Calculated properties

* fergusonite samarium orthoniobate: HSE06 ε_∞ 4.22, n 2.06, birefringence 0.098, below-bandgap Fresnel reflectance 0.119, electronic polarizability 9.60 Å³ per formula unit
* Hf₃O₃N₂ (space group Cm): r²SCAN ε_∞ 5.02, ionic permittivity 11.5, n 2.24, birefringence 0.062, below-bandgap Fresnel reflectance 0.147, electronic polarizability 15.3 Å³ per formula unit